First-principles data

With PET-OMat-S+D3(BJ) (machine-learned potential), we obtain for Zn₆SSe₃Te₂ (space group P3m1, trigonal) a bulk modulus K of 58 GPa.